With r²SCAN, we obtain for a Zn atom (bonded to 3 O and 1 H; to 4 O without the defect; 1.75 Å from the defect) at an O vacancy holding one H (charge +1; as H on metal; the missing O was bonded to 4 Zn; nearest metals Zn at 1.8 Å, Zn at 2.0 Å, Zn at 2.5 Å, Zn at 3.0 Å and Ga at 3.0 Å) in amorphous Ga-Zn oxide (Ga:Zn = 1:2) (remark: not checked against measurements; a learned potential made the glass; without the cell's charged background, about 0.2 eV higher per unit of positive charge; with the core hole its sign may differ) an initial-state zinc 1s core-electron binding energy minus its mean value in the film without defects of 0.38 eV and a change in the atom's initial-state Zn 1s binding energy on introducing the defect of 0.48 eV. Calculations on the reaction MoCp(CO)2(NO)* + O* → MoCp(CO)(NO)* + CO2* on Mo(321) with RPBE//rev-vdW-DF2 (remark: only an estimate, as no saddle converged; further bonds break past the saddle) yield an E_act vs. separately adsorbed reactants of 2.47 eV. With B2GP-PLYP-D3(BJ)//ωB97X-D3(BJ), we obtain for the gas-phase dissociation MgEtCl → MgCl + C2H5 (remark: not checked against measurements) a 0 K bond dissociation energy of 2.33 eV. Calculations on YAu in Cmcm (axes a < c < b) with r²SCAN yield a cell parameter a of 3.739 angstrom, a lattice constant b of 10.977 angstrom and a length of lattice vector c of 4.636 angstrom. Calculations on the WF2Cl2 + Cl⁻ channel of DEA to gaseous WF2Cl3 with PBE0-D3(BJ)//ωB97X-D3(BJ) (remark: not checked against measurements) yield a thermodynamic threshold energy at 0 K of -0.13 eV. With r2SCAN+rVV10, we obtain for SiMe4 adsorbed on a free sheet of graphene (coverage 0.77 per nm², intact) a shortest nonbonded H···C distance between adsorbate H and surface C of 2.78 angstrom. Calculations on an O dangling bond backed by one Al near the amorphous Al2O3/monolayer MoS2 interface (0.3 Å into the amorphous Al2O3 from interface 2, Fermi level at the VBM of monolayer MoS2, against H2 molecules) with HISS (remark: one site in one model; a nearby site is lower; a lower state of another sort isn't counted; not converged with the cell's size; not checked against measurements) yield a formation energy relative to the H-passivated site (q = -1) of 4.19 eV. Calculations on gadolinium–germanium co-doped tetragonal Hf0.5Zr0.5O2 (P42/nmc), on 6.25% and 3.12% of cation sites respectively, with 1.56% of O sites vacant as compensation (stress-free, one quasi-random Zr15Hf14Gd2GeO63 cell) with LDA (remark: not checked against measurements) yield a smallest pseudocubic lattice constant of 5.042 angstrom, a second-longest pseudocubic lattice parameter of 5.043 angstrom and a longest pseudocubic axis of 5.092 angstrom. Calculations on a vacancy of In in bixbyite In2O3 in Ia-3 (on the In site with 6 O neighbours at a mean 2.19 Å, net spin 1 μB at charge 0 and 0 μB at charge -1) with r²SCAN (remark: one charge is never the lowest (negative U); a lower electronic state was found; the host also self-traps holes; such barriers missed their lab check, and real ones can be far lower) yield an activation barrier for capture of a hole at charge -1, Marcus model of 0.01 eV. With r2SCAN with half a core hole, we obtain for an O atom (neighbours Ga at 1.89 Å (which has 4 O), Ga at 2.04 Å (5 O), Zn at 2.08 Å (4 O), Zn at 2.16 Å (4 O); 3.71 Å from the defect) at an O vacancy (charge +2; the missing O was bonded to 1 Ga and 2 Zn; nearest metals Zn at 2.3 Å, Zn at 3.0 Å, Ga at 3.4 Å, Zn at 3.5 Å and Ga at 3.6 Å) in InGaZnO4 in the amorphous state (remark: such values missed their lab check; a learned potential made the glass; includes a lasting rearrangement of the glass) a shift in the O K-edge absorption threshold with respect to the same atom without the defect of -0.12 eV and an O K-edge absorption centroid shift relative to the same atom without the defect of -0.05 eV. Calculations on the gas-phase dissociative electron attachment e⁻ + TaO(OH)2 → TaO(OH) + OH⁻ with ωB97M-V//ωB97X-D3(BJ) (remark: not checked against measurements; spin-contaminated) yield a thermodynamic threshold energy at 0 K of 3.81 eV. With ωB97M-V/SMD//B3LYP-D4 with 12 explicit outer waters, we obtain for aqueous-phase C6H7N3O2²⁻ (singlet; ligand, in any protonation state: L-histidinate) a mean total intrinsic atomic orbital (IAO) charge of the outer-shell waters of -0.75 e. With HSE06, we obtain for an indium substitutional on germanium (In_Ge) in cristobalite-like germanium(IV) selenide in #122 a nearest-neighbour distance dNN of In (neighbour: Se), charge +1 of 2.51 angstrom, a displacement of In from the lattice site in charge state +1 of 0.19 angstrom, a nearest-neighbour distance dNN of In (neighbour: Se), charge 0 of 2.55 angstrom, a displacement of In from the lattice site in charge state 0 of 0.07 angstrom, a nearest-neighbour distance dNN of In (neighbour: Se), charge -1 of 2.57 angstrom and a displacement of In from the lattice site in charge state -1 of 0.02 angstrom. With ωB97X-D3(BJ), we obtain for the reactant complex of the gas-phase oxidative addition Mo(CH2CHCH2)Cp(CO) + CH3OH → MoH(CH2CHCH2)(CH3O)Cp(CO) (singlet) an O–H distance (bond broken in the reaction) of 0.96 angstrom, an O-H Mayer bond order (bond broken by the reaction) of 0.93, a d(Mo–O) for the bond formed by the reaction of 2.27 angstrom, a Mo-O MBO (bond formed on reaction) of 0.27, a d(Mo–H) for the bond formed by the reaction of 2.68 angstrom and a Mo-H MBO (bond formed on reaction) of 0.03. Calculations on a C atom (in C10H24MoN3; bonded to N and 3 C; one of 2 alike) of the adsorbed product of the step Si-H* + Mo(NtBu)2(NMe2)2 → Si-Mo(NtBu)2(NMe2)* + HNMe2 on Si(100)-(2×1), with one H on each dimer atom (coverage 0.85 per nm²) with r2SCAN ΔSCF on r2SCAN+rVV10 geometries (remark: its lab check passed, but had no case like this; the product may have lower forms) yield a C 1s binding energy (referenced to the vacuum level of the adsorbate-free surface, calibrated to one measured line) of 290.72 eV. With LDA, we obtain for the polar Pca2₁ phase of Hf0.5Zr0.5O2 with 6.25 cat.% Yb and compensating vacancies on 1.56% of O sites (stress-free, one quasi-random Hf15Zr15Yb2O63 cell) (remark: not checked against measurements) an ε∞ (mean) of 5.25.